Calculated properties

Calculations on V_O near the interface of HfO₂/SiO₂ on Si₀.₇₅Ge₀.₂₅(001) pseudomorphically strained to Si (0.7 Å into the amorphous SiO2 from interface 1, the upper (001) face of Si0.75Ge0.25 against SiO2, total charge 0, reaction: Si-Si + HF → Si-F + H-Si) with HISS (remark: one path at one site in one model; not checked against measurements) yield an EIS relative to neutral site + HF(g) of -0.20 eV and an apparent reaction barrier measured from the isolated neutral site and gaseous HF of 1.16 eV.
With HSE06, we obtain for an O vacancy near the interface of SiO₂ on Si-strained Si₀.₅Ge₀.₅(001) (0.9 Å into the Si0.5Ge0.5 from interface 1, total charge 0, reaction: Si-Si + HF → Si-F + H-Si) (remark: one path at one site in one model; the reactants have a lower arrangement; not checked against measurements) an EIS relative to neutral site + HF(g) of 0.17 eV.
With r2SCAN+rVV10, we obtain for an intact Si–O bond near the interface between Si₄O₅N₂ and Si(001) (1.4 Å into the amorphous Si4O5N2 from interface 1, total charge 0, reaction: among the atoms of Si-O + HF, a step that breaks F-H and forms Si-F and O-H) (remark: one path at one site in one model; not checked against measurements) an EIS relative to neutral site + HF(g) of -0.52 eV and a relative energy of the final state (zero: separated neutral site and HF gas molecule) of -0.05 eV.
With HISS, we obtain for an O vacancy near the interface of amorphous La2O3 on amorphous SiO2 (5.9 Å into the amorphous SiO2 from interface 1, total charge 0, reaction: Si-Si + HF → Si-F + H-Si) (remark: one path at one site in one model; an end point may not be fully relaxed; not checked against measurements) an EIS relative to neutral site + HF(g) of -0.15 eV, an apparent reaction barrier measured from the isolated neutral site and gaseous HF of 0.98 eV and a relative energy of the final state (zero: separated neutral site and HF gas molecule) of -1.98 eV.